Simulation summary

When a (1 0 0)-oriented surface of CoFe3 [P4/mmm] is calculated with r2SCAN meta-GGA, the adsorption energy of H by r2SCAN is -0.77 eV, the adsorption energy of S by r2SCAN is -2.59 eV and the adsorption energy of H less that of S by r2SCAN is 1.82 eV.
When CoSc5 [C2/m] is calculated with r2SCAN meta-GGA, the volume is 22 Å³/atom.
We ran r2SCAN+rVV10 on a (0 1 0)-oriented surface of AlAs3O6 [Cc] and found that its semilocal electron affinity is 2.83 eV and its semilocal ionisation energy is 7.02 eV.
When the (001) surface of Sc4O5 [I4/m] is calculated with r2SCAN meta-GGA, the adsorption energy of whole CH4 in r2SCAN is -0.14 eV.
We ran r2SCAN meta-GGA on Ga15Sn8IrO32 [P1] and found that its density is 5.37 g/cm³, its energy above competing phases is 175 meV/atom and its cohesive energy is 4.69 eV/atom.
When skutterudite Ge3Ir2S3 is calculated with r2SCAN+rVV10, the formation energy is -0.6 eV/atom.
We ran r2SCAN meta-GGA on a (0 0 1)-oriented surface of InRh2NiB [P4/mmm] (spin-paired calculation) and found that its surface energy is 2.0 J/m2.
We ran r2SCAN meta-GGA on Ho5Sb3 [P63/mcm] and found that its density is 9.22 g/cm³ and its states at Fermi level is 0.67 per eV per atom.
When moganite (silicon dioxide) is calculated with r2SCAN meta-GGA, the net magnetic moment is 0.0 μB/atom.
When KCs2Sb2Cl9 [P-3m1] is calculated with HSE06 hybrid DFT, the calculated least direct gap is 2.96 eV.
When InSc [P4/mmm] is calculated with r2SCAN meta-GGA, the net magnetic moment is 0.0 μB/atom.
When Nb2Ru3Ge2 [R3m] is calculated with r2SCAN meta-GGA, the shear modulus is 95 GPa and the Young's modulus is 249 GPa.